Calculated properties

ωB97M-V//ωB97X-D3(BJ) run on gas-phase dissociative electron attachment e⁻ + Me-amd → CH3NCNCH3⁻ + CH3, parent molecule: the neutral radical of the N,N'-dimethylacetamidinato ligand (remark: not checked against measurements) finished: thermochemical reaction threshold ΔE(0 K) = 1.75 eV
HSE06-D3//r2SCAN+rVV10 run on CF2/bixbyite-Y2O3(111) (clean surface), coverage 0.52 per nm², reacted: split into CO (with O from the surface, on Y) and 2 × F (on Y), 2 C-F bonds opened (remark: not checked against measurements; other products may be lower) finished: reactive adsorption energy relative to the gas-phase molecule (negative = exothermic) = -5.70 eV
ωB97M-V/C-PCM//B3LYP-D4 run on HO2⁻-induced Ga–N scission in Ga(OH)2(H2O)-NHGa(OH)2(H2O) (a cluster mimicking GaN) in aqueous medium via a pathway that preserves the reagent's O–O bond, 3 further explicit waters, etchant at 1 mol/L, a path on which the metal first binds the new group (remark: this method missed its lab check; the metal has fewer neighbors than in many solids, so may react far more easily than its film; the metal may hold too few waters; ωB97M-V's barriers on metals are below measured ones; forms with a further bridge, which can be much lower, were left out) finished: Gibbs energy of activation at 25 °C taken as the largest increase from the reactants or any preceding minimum = 64.7 kJ mol⁻¹, log10(k_Eyring/s⁻¹) per bond at 25 °C with 1 mol/L etchant = 1.5
RPBE run on NiSi [#62], V_NiV_Si (remark: the same calculation in r2SCAN missed its lab check on diffusion in compounds; a lower path may exist) finished: c-axis migration barrier = 0.91 eV, c-axis diffusion activation energy Q, E_f + Em, stoichiometric composition at 300 °C = 3.09 eV
r2SCAN meta-GGA run on SiO2 [P3121], α-quartz structure, in tension along [10-1-1], other stresses relaxed (remark: the indices depend on the axes' setting, which may be turned 180° about c from the usual one) finished: small-strain Young's modulus = 126 GPa
rev-vdW-DF2 run on 4H-SiC(0001), with one OH on each top Si atom, ordered monolayer of the silanetriol C12H28O3Si (O-H* + R-Si(OH)3 → O-Si(OH)2R* + H2O, R = dodecyl) (remark: this kind of calculation missed its lab check; on the hexagonally stacked one of this polytype's two terraces; the silanes aren't cross-linked) finished: grafting density σ with minimum energy per molecule (σ = 3.49, 4.07 or 4.88) = 4.07 molecules/nm²
PBEsol on HSE06 geometries run on GaN, O-F pair (O_N–F_i), charge +1, spin 1/2, about C1 symmetry, nucleus: Ga with 4 N at 1.94 to 1.95 Å, 1.95 Å from the atom with the most spin (remark: this charge is never the stable one; the isotropic part lacks core polarization) finished: Fermi contact term for ⁶⁹Ga = -67.9 MHz, anisotropic part (A∥ − a_iso)/2 of the ⁶⁹Ga hyperfine interaction = -1.37 MHz
r2SCAN meta-GGA run on P substituting for Si at the coincidence interface of Si-terminated CoSi2(111) with Ta-terminated WC-type TaN(0001), substituting for Si 1.2 Å from the interface plane, one solute atom per 0.86 nm², matched at 7:12 surface cells, rotated by 10.9°, TaN strained by -2.2% and -2.2% (remark: not checked against measurements; an idealized interface, with no sites tried inside the TaN) finished: segregation energy relative to a substitutional site in bulk CoSi2 (negative = favorable segregation) = -0.58 eV